Formula  Symmetry  Method  Result
fergusonite LuNbO4  C2/c  DFT-HSE06  mean bond length at the Lu site for 8-fold coordination 2.325 Å
Cl2 H4 Lu1 S4 Y1  Pm  DFT-r2SCAN  mean bond length at the Lu site for 8-fold coordination 2.799 Å; mean bond length at the Y site for 8-fold coordination 2.835 Å
M-type LuTaO4  -  DFT-HSE06  mean bond length at the Lu site for 8-fold coordination 2.329 Å